Calculated properties

Within r2SCAN+rVV10, ordered In₀.₅Al₀.₅Te (I4/mcm, #140) is found to have a volume of 30.3 Å^3/atom.

Within DFT-r2SCAN, Cr₄La₁₁N₂₀Th (P4, #75) is found to have a G of 71 GPa and a modulus of elasticity of 178 GPa.

KSc9Mg9B30 (P31m) was studied in r2SCAN+rVV10, where its volume equals 12.6 Å^3/atom.

InS₂Sc (C2/c, #15) was studied in DFT-HSE06, where its calculated bandgap energy equals 1.48 eV.

As₄S₂₉ (P1, #1) was studied in r2SCAN+rVV10, where its G equals 2 GPa and its modulus of elasticity equals 7 GPa.

Hf₂LaN₁₀Ta₂Y₃ (P1, #1) was studied in TASK, where its calculated min. direct gap minus Eg (TASK mGGA) equals 0.27 eV.

Within DFT-r2SCAN, a (110) slab of Pt₈Sc₄Zr₃ (Pm-3m, #221) is found to have a surface energy σ of 1.23 J/m^2.

Within DFT-r2SCAN, ordered W₀.₅Mo₀.₅B₄ (P-6m2, #187) is found to have a G of 227 GPa and a modulus of elasticity of 544 GPa.